According to r2SCAN+rVV10, H2 adsorbed on clean (010) surface of orthorhombic NiSi (Pnma, b < a and b < c) (simulation cell cross-section 1.13 nm²) (remark: the slab has a lower form) has a minimum interatomic distance between H of the adsorbed molecule and Ni of the substrate surface of 1.68 Å, a largest relative increase in intramolecular H–H bond length on adsorption of 10 % and a sum of the Bader net atomic charges over the adsorbed molecule of -0.03 e.